Computed values

At the PBEsol level, Cd2HgZnS4 in R3m (+2% uniaxial strain along [1-100]) shows a lowest optical-branch frequency at the BZ center (negative for an imaginary mode) of 26.03 cm^-1.